First-principles data

| crystal | space group | case | method | remark | result |
|---|---|---|---|---|---|
| PrTa2Si2C | P4/mmm | (001) surface | r²SCAN | - | surface energy 1.5 J m-2 |
| orthorhombic DyMg7 | Cmcm | - | r²SCAN | - | crystal density 2.91 g/cm³; DOS at E_F 0.521 per eV per atom |
| HfSnC6 | P63mc | - | r²SCAN | - | bulk modulus B_0 28 GPa |
| orthorhombic NdCrB4 | Pbam | - | r²SCAN | - | crystal density 6.29 g/cm³; formation energy ΔE_cp relative to the most competing phases -27 meV/atom; DOS at E_F 0.05 per eV per atom |
| rhombohedral Mg2AlB4O | R-3m | - | r²SCAN | - | r2SCAN square-wire resistivity ρ (w = 8 nm, T = 300 K, any SOC correction included) 10.3 uOhm cm; r2SCAN Drude scattering time τ of electrons at 300 K, including any SOC correction 48.0 fs; electron-phonon resistivity at 77 K in the Ziman approximation 0.11 uOhm cm; ħω_p (r2SCAN, incl. any SOC correction) 4.10 eV; relative increase in electron-phonon resistivity with temperature at 300 K in r²SCAN (spin-orbit correction included, if any) 0.621 % per K; resistivity anisotropy ρ_max/ρ_min (r2SCAN, with any spin-orbit correction) 1183.47 |
| alpha-manganese bismuth | - | (11-20)-oriented surface | r²SCAN | - | surface energy 0.7 J m-2 |
| orthorhombic PbCdSiTe4 | Fdd2 | temperature: 300 | Boltzmann equation in PET-MAD, on a structure that the potential relaxed and DFT didn't | - | mean lattice thermal conductivity κ_L at 300 K (BTE, machine learning potential) 0.28 W/m·K; κ_L along the highest-κ_L direction (BTE, MLIP, 300 K) 0.33 W/m·K; MLIP-BTE phonon thermal conductivity at 300 K, minimised over all directions 0.25 W/m·K; κ_ph anisotropy ratio (max/min, 300 K, MLFF + BTE) 1.35; directionally averaged lattice thermal conductivity κ_L of the isotopically pure crystal at 300 K from the phonon BTE with an ML potential 0.29 W/m·K; mean relative phonon linewidth at 300 K (BTE, machine-learning potential) 5.14 % |
| KVWO6 | Cc | - | r²SCAN | - | V/N 15 Å³ per atom |
| trigonal Mg3Se4 | P-3m1 | gap: G0W0, wavelength: 193, period: 100, width: 30, height: 150 | r2SCAN+rVV10 with the gap of G0W0 from r2SCAN, with independent particles | - | film refractive index at 193 nm 3.11; extinction coefficient k of the film at 193 nm 1.09 |
| CaMgAl4C4 | P-3m1 | - | r²SCAN | - | net spin moment 0.0 μB/atom |
| rhombohedral Ca3Hf5N8 | R-3m | - | r²SCAN | - | transparency bandwidth above the lowest plasmon energy 0.97 eV; width of the spectral range with hyperbolic behavior 0.00 eV; chroma C* 29; lightness index L* 33; CIELAB a* 4; CIE b* -29 |
| LaIr3O6 | C2/m | - | r²SCAN | - | V/N 14 Å³ per atom |
| monoclinic HfSeS2 | P21/m | carriers: electrons | HSE06 with spin-orbit coupling where it matters, at 300 K | - | m*_DOS,e (HSE06) 0.95 m0 |
| Ni2GeO4 | Fd-3m | - | r2SCAN+U | - | V/N 10 Å³ per atom |
| trigonal Dy2O2S (dysprosium oxysulfide) | P-3m1 | - | HSE | 4f levels left out | theoretical minimum vertical gap between the valence and conduction bands 4.35 eV |
| tetragonal KAu11Ga20 | P4/mmm | - | r2SCAN+rVV10 | - | crystal density 9.76 g/cm³; formation energy ΔE_cp relative to the most competing phases 13 meV/atom; cohesive energy E_c 3.45 eV/atom; DOS at E_F 0.28 per eV per atom |
| tetragonal AlSbO4 (aluminum antimonate) | I41md | - | r2SCAN with independent particles and G0W0's gap | - | ν_d 64.6; variation of the optical absorption onset with polarisation 0.98 eV; ε_∞ (IPA) 3.27; theoretical maximum solar cell efficiency for a film 500 nm thick 0.0 %; α(589 nm) 0.00 per μm |
| monoclinic TaOI3 (tantalum oxytriiodide) | P21/m | - | HSE | - | theoretical minimum vertical gap between the valence and conduction bands 2.37 eV |
| magnesiochromite (magnesium chromite) | - | - | r2SCAN+U | - | energy release (−ΔE) for reaction with water ice 0.06 eV per molecule |
| Hf8Ti3Ta5Al12 | P6mm | - | r2SCAN, Reuss's bound at 300 K | - | bulk modulus (Reuss bound) at 300 K calculated with r²SCAN 136.4 GPa |
| triclinic Mg7Be5Si6O24 | P1 | - | r2SCAN, quasi-harmonic to first order | - | α_V/3 at 300 K (r2SCAN) 2.1 ×10⁻⁶ K⁻¹; average linear thermal expansion coefficient from 300 to 1000 K calculated with r2SCAN 4.2 ×10⁻⁶ K⁻¹; average Grüneisen parameter at 300 K (r2SCAN) 0.36; thermal pressure coefficient αK_T at 300 K calculated with r²SCAN 0.86 MPa/K |
| tetragonal CaCu4Si3 | P4/mmm | - | r²SCAN | - | heat of formation -0.3 eV/atom |
| rhombohedral MoTe3O9 | R-3 | - | r²SCAN | - | optical dielectric constant calculated with r2SCAN 5.26 |
| orthorhombic Zn2PdO3 | Immm | carriers: electrons | HSE | - | HSE06 limited electron DOS mass 0.69 m0 |